Ti3SbN in Cmcm by r²SCAN => mass per unit volume 6.25 g/cc, energy relative to the most stable decomposition products 13 meV atom⁻¹, cohesive energy 5.39 eV/atom, electronic DOS g(EF) 0.76 per eV per atom
Sr2CeMnO6 in P21/c by r2SCAN+U => mass per unit volume 5.76 g/cc, energy relative to the most stable decomposition products 47 meV atom⁻¹
SrBiFeTiO6 in R3 by r2SCAN+U => mass per unit volume 6.65 g/cc, energy relative to the most stable decomposition products 21 meV atom⁻¹
Au3AsSe4 in Pmn21 by r²SCAN => mass per unit volume 8.07 g/cc, energy relative to the most stable decomposition products 177 meV atom⁻¹, cohesive energy 2.85 eV/atom, electronic DOS g(EF) 0.22 per eV per atom
Hf2NiGa3 in Cm by r²SCAN => mass per unit volume 10.73 g/cc, energy relative to the most stable decomposition products 27 meV atom⁻¹, cohesive energy 4.88 eV/atom, electronic DOS g(EF) 0.40 per eV per atom
NbPt6Ga in P4/mmm by r²SCAN => mass per unit volume 18.04 g/cc, energy relative to the most stable decomposition products 4 meV atom⁻¹, cohesive energy 6.03 eV/atom, electronic DOS g(EF) 0.22 per eV per atom
Ga2SiTe in I-42d by r2SCAN+rVV10 => mass per unit volume 4.81 g/cc, energy relative to the most stable decomposition products 28 meV atom⁻¹, cohesive energy 3.53 eV/atom
RaI2 (radium iodide) in Fm-3m by r²SCAN => mass per unit volume 5.19 g/cc, cohesive energy 3.38 eV/atom [expt.: RaI2 (BaI2 type, orthorhombic, Pnma): density 5.83 g/cm³ (X-ray diffraction)]
Ge3P4 in P-43m by r2SCAN+rVV10 => mass per unit volume 4.03 g/cc, energy relative to the most stable decomposition products 35 meV atom⁻¹, cohesive energy 3.75 eV/atom
Mn3GeC in R-3m by revTPSS => mass per unit volume 7.59 g/cc, electronic DOS g(EF) 0.51 per eV per atom
Ca4Co2NiC5 in C2/m by r²SCAN => mass per unit volume 3.55 g/cc, energy relative to the most stable decomposition products 67 meV atom⁻¹, cohesive energy 5.19 eV/atom, electronic DOS g(EF) 0.29 per eV per atom
Sc6Au5Cd in Cmmm by r²SCAN => mass per unit volume 9.59 g/cc, energy relative to the most stable decomposition products 4 meV atom⁻¹, cohesive energy 4.30 eV/atom, electronic DOS g(EF) 0.60 per eV per atom
MgTi2O4 in Fd-3m by GGA-PBEsol => mass per unit volume 4.09 g/cc, energy relative to the most stable decomposition products 42 meV atom⁻¹, electronic DOS g(EF) 0.62 per eV per atom [expt.: density 4.05 g/cm³ (spinel, pycnometry)]
Al4TiO8 in C2/m by r²SCAN => mass per unit volume 3.57 g/cc, energy relative to the most stable decomposition products 21 meV atom⁻¹, cohesive energy 6.50 eV/atom
CrP2Se6 in R3 by r2SCAN+rVV10 => mass per unit volume 4.47 g/cc, energy relative to the most stable decomposition products 22 meV atom⁻¹, cohesive energy 3.29 eV/atom, electronic DOS g(EF) 0.47 per eV per atom
LiPtZn3 in Cmcm by r²SCAN => mass per unit volume 9.62 g/cc, energy relative to the most stable decomposition products 18 meV atom⁻¹, cohesive energy 2.80 eV/atom, electronic DOS g(EF) 0.27 per eV per atom
Mg7In5 in P4/mmm by r²SCAN => mass per unit volume 4.56 g/cc, energy relative to the most stable decomposition products 11 meV atom⁻¹, cohesive energy 2.12 eV/atom, electronic DOS g(EF) 0.38 per eV per atom
calcite-type indium orthoborate by r²SCAN => mass per unit volume 5.50 g/cc, energy relative to the most stable decomposition products -90 meV atom⁻¹, cohesive energy 5.71 eV/atom
Cs3OI in P63/mmc by r²SCAN => mass per unit volume 4.36 g/cc, cohesive energy 2.68 eV/atom
Sc3CrC4 in Immm, without spin polarization by r²SCAN => mass per unit volume 4.32 g/cc, cohesive energy 6.21 eV/atom, electronic DOS g(EF) 0.628 per eV per atom
CaZrGeO5 in P-1 by r²SCAN => mass per unit volume 4.43 g/cc, energy relative to the most stable decomposition products 10 meV atom⁻¹, cohesive energy 6.21 eV/atom
Sr4IrO6 in R-3c by r²SCAN => mass per unit volume 6.51 g/cc, energy relative to the most stable decomposition products -22 meV atom⁻¹, cohesive energy 5.35 eV/atom
YCo4B in P6/mmm by GGA-PBEsol => mass per unit volume 7.84 g/cc, energy relative to the most stable decomposition products 18 meV atom⁻¹, electronic DOS g(EF) 1.28 per eV per atom
YCuTe2 in P2/m by r²SCAN => mass per unit volume 6.04 g/cc, energy relative to the most stable decomposition products 25 meV atom⁻¹, cohesive energy 4.20 eV/atom
CaZn2 in P63/mmc by r²SCAN => mass per unit volume 4.86 g/cc, energy relative to the most stable decomposition products 21 meV atom⁻¹, cohesive energy 1.97 eV/atom, electronic DOS g(EF) 0.43 per eV per atom
ThRhAl in P-62m by r²SCAN => mass per unit volume 9.76 g/cc, energy relative to the most stable decomposition products -63 meV atom⁻¹, cohesive energy 5.94 eV/atom, electronic DOS g(EF) 0.55 per eV per atom
AuGa in Pm-3m by r²SCAN => mass per unit volume 12.68 g/cc, cohesive energy 3.12 eV/atom, electronic DOS g(EF) 0.416 per eV per atom
Sc3FeGe3 in C2/m by r²SCAN => mass per unit volume 5.40 g/cc, energy relative to the most stable decomposition products 27 meV atom⁻¹, cohesive energy 4.79 eV/atom, electronic DOS g(EF) 0.44 per eV per atom
SnP2Se6 in R3 by r²SCAN => mass per unit volume 4.36 g/cc, energy relative to the most stable decomposition products -46 meV atom⁻¹, cohesive energy 3.04 eV/atom
Hg2ZnTeS2 in Cmc21 by r2SCAN+rVV10 => mass per unit volume 6.99 g/cc, energy relative to the most stable decomposition products 93 meV atom⁻¹, cohesive energy 2.34 eV/atom
Ca3Pt4Ge4 in Immm by r²SCAN => mass per unit volume 8.86 g/cc, energy relative to the most stable decomposition products 15 meV atom⁻¹, cohesive energy 4.95 eV/atom, electronic DOS g(EF) 0.40 per eV per atom
K2Ta3Cl9 in C2/m by r²SCAN => mass per unit volume 4.29 g/cc, energy relative to the most stable decomposition products -33 meV atom⁻¹, cohesive energy 4.41 eV/atom